## Al4GaP4As [R3m], (11-20) face, 7.8 Å thin film
SCAN results
remark: doubtful: it includes the strain energy of another functional's geometry
E_surf: 0.98 J m-2

## wurtzite boron phosphide, (11-20) face, 9.5 Å thin film
PET-OMat-S (machine-learned potential) results
E_surf: 1.69 J m-2

## orthorhombic TiNiSi [Pnma], (001) surface, 7.0 Å film
DFT-LDA results
remark: doubtful: it includes the strain energy of another functional's geometry
E_surf: 3.08 J m-2

## Hg3S2Se [Cm], (010) face, 12.6 Å thin film
Stillinger-Weber (force field) results
E_surf: 0.60 J m-2

## Ga3P2As [P3m1], (11-20) face, 3.9 Å thin film
DFT-LDA results
remark: doubtful: it includes the strain energy of another functional's geometry
E_surf: 0.74 J m-2

## Sn2CGe [R3m], (11-20) face, 7.8 Å thin film
PBE+D3(BJ) results
remark: doubtful: it includes the strain energy of another functional's geometry
E_surf: 0.71 J m-2

## In3Ga2P3As2 [Imm2], (010) surface, 6.1 Å film
DFT-LDA results
E_surf: 0.83 J m-2

## AlTa [R-3m], (10-10) face, 6.7 Å thin film
GGA-PBE results
E_surf: 1.87 J m-2

## Al2CuCo [P4/mmm], (110) face, 8.2 Å thin film
GGA-PBEsol results
remark: doubtful: it includes the strain energy of another functional's geometry
E_surf: 1.81 J m-2

## tungsten mononitride [P63mc], (10-10) face, 9.9 Å thin film
r²SCAN results
E_surf: 1.16 J m-2

## In2Pt3 [P63/mmc], (0001) face, 20.6 Å thin film
GGA-PBEsol results
E_surf: 1.20 J m-2

## AlGa3N3P [Cm], (010) face, 6.7 Å thin film
rev-vdW-DF2 results
remark: doubtful: it includes the strain energy of another functional's geometry
E_surf: 1.00 J m-2

## Si2CGe [Pmn21], (100) face, 5.1 Å thin film
r²SCAN results
remark: doubtful: it includes the strain energy of another functional's geometry
E_surf: 1.44 J m-2

## epsilon-SnCu3 [Pmmn], (100) face, 8.5 Å thin film
GGA-PBEsol results
E_surf: 1.08 J m-2

## double perovskite BYNO, (110) face, 8.9 Å thin film
GGA-PBEsol results
E_surf: 1.32 J m-2

## CdSnPBi [R3m], (11-20) face, 8.9 Å thin film
PET-MAD-S 1.6 (machine-learned potential) results
E_surf: 0.48 J m-2